{"compound": "15R-ZnS", "space_group": "R3m", "method": "a photovoltaic cell's simulation (drift-diffusion, with HSE06's gap and AMSET on r²SCAN's bands)", "η_PV (450 nm laser illumination) [%]": 0.00}
{"compound": "GeMoO4 (101) surface", "space_group": "I4_1md, No. 109", "method": "r2SCAN meta-GGA", "γ_surf [J/m^2]": 0.9}